Task: estimate the r2SCAN result for Ca4IrSn [C2/c, no. 15].
Answer: Ir 5d electron count per atom (filled states) 8.8, mean energy of the filled iridium 5d states measured from the Fermi level -2.09 eV, Sn 5s electron count per atom (filled states) 1.7, mean energy of the filled tin 5s states measured from the Fermi level -7.12 eV, Sn 5p electron count per atom (filled states) 4.3 and mean energy of the filled tin 5p states measured from the Fermi level -1.62 eV